Calculated properties

As measured, TiC (Fm-3m) has a mean surface energy of 1.19 J/m² (polycrystal). rVV10 predicts that the (0001) face of titanium carbide (TiC) [P6₃/mmc] (12.9 Å film) (remark: doubtful: it includes the strain energy of another functional's geometry) has a γ_surf of 1.9 J/m2.